Q: What does r2SCAN+rVV10 give for tetragonal La5AsS4 in I4/mmm, no. 139 (remark: 100% if the elements aren't told apart)?
A: The area fraction of the dominant facet family in the Wulff shape is 67 %.